Simulation summary

polar orthorhombic (Pca21) Hf0.5Zr0.5O2 with Sc on 6.25% of the cation sites and compensating vacancies on 1.56% of the O sites, epitaxially strained to the (111) plane of the polar phase at -1% biaxial strain, in its own lowest-energy orientation, single Hf15Zr15Sc2O63 SQS by r2SCAN+rVV10 → effective coordination number (ECN) of Sc 6.3, average length of bonds to Sc 2.130 angstrom, effective coordination number (ECN) of Hf 6.7, average length of bonds to Hf 2.123 angstrom, effective coordination number (ECN) of Zr 6.7, average length of bonds to Zr 2.136 angstrom
P21/c monoclinic phase of ZrO2 with Sc dopants at 6.25% of cation sites and charge-neutralizing O vacancies at 1.56% of sites, epitaxially strained to the (001) plane of the polar phase at -1% biaxial strain, in its own lowest-energy orientation, single Zr30Sc2O63 SQS by r2SCAN+rVV10 → effective coordination number (ECN) of Sc 6.2, average length of bonds to Sc 2.118 angstrom, effective coordination number (ECN) of Zr 6.6, average length of bonds to Zr 2.128 angstrom, effective coordination number (ECN) of O 3.4, average length of bonds to O 2.128 angstrom
Sc-doped tetragonal (P42/nmc) HfO2 with Sc on 6.25% of cation sites and compensating vacancies on 1.56% of O sites, epitaxially strained to the (111) plane of the polar phase at +3% biaxial strain, in its own lowest-energy orientation, single Hf30Sc2O63 SQS by r2SCAN+rVV10 (remark: the tetragonal cell is distorted, and is tetragonal only on average) → effective coordination number (ECN) of Sc 5.6, average length of bonds to Sc 2.122 angstrom, effective coordination number (ECN) of Hf 6.5, average length of bonds to Hf 2.130 angstrom, effective coordination number (ECN) of O 3.3, average length of bonds to O 2.131 angstrom
polar orthorhombic ZrO2 (space group Pca2_1) with 3.12% of the cations replaced by Sc and 1.56% of the anions replaced by F, zero pressure, one Zr31ScO63F SQS by r2SCAN+rVV10 → effective coordination number (ECN) of Sc 6.9, average length of bonds to Sc 2.149 angstrom, effective coordination number (ECN) of Zr 6.7, average length of bonds to Zr 2.146 angstrom, effective coordination number (ECN) of O 3.4, average length of bonds to O 2.144 angstrom
perovskite LaScO3, (111) film at 0% biaxial strain, space group Pnma by r2SCAN+rVV10 (remark: not checked against measurements; functionals give different space groups) → ECN of Sc 6, greatest distance of any Sc atom from its ideal site 0.00 angstrom, greatest distance of any O atom from its ideal site 0.59 angstrom
wurtzite AlN with Sc on 41.7% of the cation sites, with the dopants filling adjacent basal planes in turn, stress-free, Al28Sc20N48 cell by r2SCAN+rVV10 → effective coordination number (ECN) of Sc 3.9, average length of bonds to Sc 2.046 angstrom, effective coordination number (ECN) of Al 4.0, average length of bonds to Al 1.930 angstrom, effective coordination number (ECN) of N 3.9, average length of bonds to N 1.971 angstrom
scandium and tantalum co-doped Hf0.5Zr0.5O2, antipolar orthorhombic phase (Pbca), at 3.12% and 3.12% of cation sites, respectively, zero pressure, one Hf15Zr15ScTaO64 SQS by r2SCAN+rVV10 → effective coordination number (ECN) of Sc 6.8, average length of bonds to Sc 2.167 angstrom, effective coordination number (ECN) of Hf 6.9, average length of bonds to Hf 2.135 angstrom, effective coordination number (ECN) of Zr 6.8, average length of bonds to Zr 2.146 angstrom
4-formula-unit perovskite SrTiO3 cell containing 2 Sc in place of Ti and 1 vacant O site, lowest-energy configuration in the search, zero-stress geometry, symmetry Cm by r2SCAN+rVV10 (remark: not checked against measurements) → ECN of Sc 5.2, greatest distance of any Sc atom from its ideal site 0.26 angstrom, mean Ti–X distance (X = bonded atom) 1.905 angstrom, shortest bond distance involving titanium 1.804 angstrom, ECN of Ti 5, greatest distance of any Ti atom from its ideal site 0.19 angstrom
(Gd,Sc):Hf0.5Zr0.5O2, tetragonal P42/nmc, 3.12% Gd plus 3.12% Sc cation-site substitution with compensating vacancies on 1.56% of O sites, zero pressure, one Hf15Zr15GdScO63 SQS by r2SCAN+rVV10 → effective coordination number (ECN) of Sc 6.0, average length of bonds to Sc 2.139 angstrom, effective coordination number (ECN) of O 3.4, average length of bonds to O 2.152 angstrom
non-polar orthorhombic (Pbcn) ZrO2 with Sc on 12.5% of the cation sites and Nb on 12.5% of the cation sites, stress-free, one quasi-random Zr24Sc4Nb4O64 cell by r2SCAN+rVV10 → effective coordination number (ECN) of Sc 5.8, average length of bonds to Sc 2.107 angstrom, effective coordination number (ECN) of Zr 5.7, average length of bonds to Zr 2.091 angstrom, effective coordination number (ECN) of Nb 5.5, average length of bonds to Nb 1.976 angstrom
(Sc + Ta)-doped rutile TiO2 (8-f.u. cell, Ti sites substituted with 2 Sc and 2 Ta), lowest arrangement found, stress-free, space group Imma by r2SCAN+rVV10 (remark: not checked against measurements) → ECN of Sc 6, greatest distance of any Sc atom from its ideal site 0.00 angstrom, mean Ta–X distance (X = bonded atom) 1.972 angstrom, shortest bond distance involving tantalum 1.913 angstrom, ECN of Ta 5.8, greatest distance of any Ta atom from its ideal site 0.12 angstrom
P21/c monoclinic phase of Hf0.5Zr0.5O2 with Sc dopants at 6.25% of cation sites and charge-neutralizing O vacancies at 1.56% of sites, zero pressure, one Hf15Zr15Sc2O63 SQS by r2SCAN+rVV10 → effective coordination number (ECN) of Sc 6.2, average length of bonds to Sc 2.129 angstrom, effective coordination number (ECN) of Hf 6.7, average length of bonds to Hf 2.124 angstrom, effective coordination number (ECN) of Zr 6.6, average length of bonds to Zr 2.137 angstrom